compound  system  functional  remark  Zn 1s XPS binding energy shift (initial-state approximation) referenced to the mean of all Zn sites in the defect-free film [eV]  defect-induced initial-state shift in the Zn 1s binding energy of the same atom [eV]
amorphous phase of InGaZnO4 (270 K/ps quench)  Zn atom (with a share of the trapped electrons; neighbours O at 1.93, 1.95 and 2.01 Å; nearest metal Zn at 2.62 Å; 4.1 Å from the defect) at interstitial H (charge -1; as a hydroxyl; nearest metals Zn at 2.5 Å, Ga at 2.6 Å, Zn at 2.6 Å, Ga at 2.8 Å and In at 2.8 Å)  DFT (r2SCAN)  not checked against measurements; a learned potential made the glass; it may ionize in a larger cell; metals trap two of the electrons, and in HSE06 such forms are almost never as stable as charge +1; without the cell's charged background, about 0.2 eV higher per unit of positive charge; with the core hole its sign may differ  0.44  0.23